{"compound": "Cu3Y3Sb4", "space_group": "I-43d", "method": "r2SCAN, harmonic", "mean force constant of Sb by r2SCAN [N/m]": 121}